## CaCl2-type CaBr₂ (space group #58)
r2SCAN+rVV10 results
heat of formation: -2.3 eV per atom
experiment: formation enthalpy -682.8 kJ/mol